WSiP3 (R-3m, rhombohedral); rev-vdW-DF2; formation energy from the elements: -0.29 eV atom⁻¹